mTASK predicts that CsK2H6N3 (space group Cm, monoclinic) (remark: doubtful) has a harmonic mean of the directional hole effective masses of 3.922 mₑ.